Compound & Symmetry & Case & Functional & Result \\
\hline
Ga$_{3}$Al$_{2}$PSb$_{4}$ & R3m & - & r2SCAN meta-GGA & lattice parameter a 4.260 Å; lattice constant c 52.23 Å; crystallographic density D$_{x}$ 4.740 g/cm^3; avg. NN distance r$_{NN}$ 2.569 Å \\
InAl$_{2}$NAs$_{2}$ & Imm2 & -0.75% biaxial strain parallel to (100) & HSE06 hybrid DFT & lattice parameter a 3.890 Å; b 11.27 Å; lattice constant c 5.322 Å; crystallographic density D$_{x}$ 4.736 g/cm^3; avg. NN distance r$_{NN}$ 2.121 Å; minimum first-shell coordination distance d$_{min}$ of N 1.862 Å \\